Simulation summary

211 MAX phase AlCTa2 by DFT-HSE06 → DOS within ~0.4 eV of EF 0.267 states/eV per atom